Computed values

With r2SCAN+rVV10, we obtain for triclinic C4H10N8O6Sr (P-1) an elastic modulus c44 of 22.4 GPa, an elastic modulus c55 of 6.6 GPa, an elastic modulus c66 of 21.2 GPa, an elastic modulus c14 of -1.7 GPa, an elastic modulus c15 of 0.8 GPa and an elastic modulus c16 of -5.2 GPa.
With r2SCAN+rVV10, we obtain for triclinic C5H7BrO2Pd (P-1) an elastic modulus c44 of 7.1 GPa, an elastic modulus c55 of 7.4 GPa, an elastic modulus c66 of 11.5 GPa, an elastic modulus c14 of -1.1 GPa, an elastic modulus c15 of -1.4 GPa and an elastic modulus c16 of 1.9 GPa.
With r2SCAN+U, we obtain for triclinic Mn2FeWO6 (P1) an elastic modulus c24 of -5.9 GPa, an elastic modulus c25 of 3.0 GPa, an elastic modulus c26 of -6.1 GPa, an elastic modulus c34 of -4.8 GPa, an elastic modulus c35 of 13.7 GPa and an elastic modulus c36 of -5.3 GPa.
Calculations on La5Mg4Cu4 (I4/m) with r2SCAN meta-GGA yield an elastic modulus c16 of 0.7 GPa.
Calculations on monoclinic Na2ZnGe2S6 (Cc) with r2SCAN meta-GGA yield an elastic modulus c11 of 35.5 GPa, an elastic modulus c12 of 21.3 GPa, an elastic modulus c13 of 12.7 GPa, an elastic modulus c22 of 52.9 GPa, an elastic modulus c23 of 14.9 GPa and an elastic modulus c33 of 58.7 GPa.
With r2SCAN meta-GGA, we obtain for Ba3Sr2Mg2 (R-3m) an elastic modulus c11 of 25.7 GPa, an elastic modulus c12 of 8.0 GPa, an elastic modulus c13 of 5.4 GPa, an elastic modulus c33 of 27.6 GPa, an elastic modulus c44 of 6.0 GPa and an elastic modulus c14 of 2.6 GPa.
Calculations on orthorhombic MoNiPt (Imm2) with r2SCAN meta-GGA yield an elastic modulus c11 of 475 GPa, an elastic modulus c12 of 216 GPa, an elastic modulus c13 of 135 GPa, an elastic modulus c22 of 366 GPa, an elastic modulus c23 of 239 GPa and an elastic modulus c33 of 471 GPa.
Calculations on Cr3Ni2Rh3 (Immm) with r2SCAN meta-GGA yield an elastic modulus c44 of 146 GPa, an elastic modulus c55 of 152 GPa and an elastic modulus c66 of 142 GPa.